Calculated properties

H_i in InP (net charge +1 per defect, number density 1 x 10^20/cm^3, scattering by free charge carriers excluded) was studied in HSE06 (partly with r2SCAN force constants) + T-matrix and Boltzmann transport (remark: the same calculation in r2SCAN missed its lab check on dopants that give free carriers; the defect's scattering is probably a little low; rough, as an atom is too loosely held to be harmonic), where its loss of lattice thermal conductivity (LTC) at room temperature equals 67 % and its additional thermal resistivity at room temperature equals 28 m K/kW. Within r2SCAN+rVV10//rev-vdW-DF2, CH2CH(a) → CH2(a) + CH(a) at the Si-terminated NiSi2(111) surface (remark: the same calculation in rev-vdW-DF2 missed its lab check) is found to have an intrinsic activation energy of the surface step, from the adsorbed reactant of 2.17 eV. the gas-phase reaction Si(nBu)(OMe)3 → Si(OMe)3 + nBu was studied in a collision-limit estimate on PBE0-D3(BJ) (remark: not checked against measurements), where its common logarithm of an upper bound on the high-pressure-limit rate constant in s⁻¹ at 200 °C equals -20.8, its common logarithm of an upper bound on the high-pressure-limit rate constant in s⁻¹ at 300 °C equals -13.5 and its common logarithm of an upper bound on the high-pressure-limit rate constant in s⁻¹ at 400 °C equals -8.5. Within transition-state theory on HSE06//r2SCAN+rVV10 with r2SCAN+rVV10's prefactor, an Au monomer on bare AlN(10-10) (remark: the same calculation in r2SCAN+rVV10 missed its lab check on barriers) is found to have a hopping rate per path in the second easiest direction at 25 °C of 28 s⁻¹, a hopping rate per path in the second easiest direction at 100 °C of 4800 s⁻¹, a hopping rate per path in the second easiest direction at 250 °C of 1.7e+06 s⁻¹ and a hopping rate per path in the second easiest direction at 400 °C of 4.3e+07 s⁻¹.